We ran GGA-PBEsol on Y5CoAu4 [P4/mmm] and found that its heat of formation is -0.70 eV atom⁻¹.
When Co3Ga [Fm-3m] is calculated with r2SCAN+SOC, the electronic density of states near the Fermi level (within about 0.2 eV) is 0.828 states/eV per atom, the maximum site-projected spin moment is 2.066 Bohr magnetons and the maximum absolute m_orb over all atomic sites is 0.098 Bohr magnetons.